| crystal | space group | system | functional | nearest-neighbour distance dNN of Pd (neighbour: Ge), charge +2 [Å] | nearest-neighbour distance dNN of Pd (neighbour: Ge), charge +1 [Å] | nearest-neighbour distance dNN of Pd (neighbour: Ge), charge 0 [Å] |
|---|---|---|---|---|---|---|
| α-germanium selenide | #62 | interstitial Pd atom | DD-RSH-CAM | 2.37 | 2.40 | 2.40 |